DFT results

When TiAlSi in P6̄2m, hexagonal is calculated with DFT-PBEsol, the electronic DOS in a window of about ±0.2 eV centered on the Fermi energy is 0.824 states/eV per atom, the Hill-averaged shear modulus GH is 45.87 GPa, the modulus of elasticity (Hill average) is 123.4 GPa, the elastic constant C11 is 194.6 GPa, the elastic constant C12 is 134.6 GPa and the elastic constant C13 is 89.20 GPa. When LiYRhBi in F-43m is calculated with DFT-r2SCAN (remark: doubtful: the gap is so narrow that the bands may be inverted), the hole eff. mass (directional harmonic avg.) is 0.202 m_e. When ZrTiSe2Te2 in P3m1 is calculated with r²SCAN+rVV10, the lowest q = 0 optical phonon frequency ν_opt (minus sign if imaginary) is 24.75 cm-1. When BaCdO₂ in Pnma, orthorhombic is calculated with r²SCAN+D4, the lowest q = 0 optical phonon frequency ν_opt (minus sign if imaginary) is 51.63 cm-1, the average high-frequency dielectric constant is 4.649 and the static refractive index n(0) averaged over directions is 2.156. We ran rVV10 on WTi₂S₂Se₄ in Cm, monoclinic and found that its bulk modulus B0 is 47 GPa. When VRu₂ in Immm, orthorhombic is calculated with WC, the lowest q = 0 optical phonon frequency ν_opt (minus sign if imaginary) is 76.75 cm-1. We ran TASK on BiN₂F₅ in Immm, orthorhombic and found that its electron band mass is 1.72 m_e. We ran DFT-PBEsol on BaMnNiSb₂ in F222, orthorhombic and found that its theoretical VBM–CBM gap is 0.00 eV.